First-principles data

rhombohedral BaTiO3, Ir_Ti center
functional: DD-RSH-CAM
max. stable charge state q: 4 e
minimum stable charge q_min: -1 e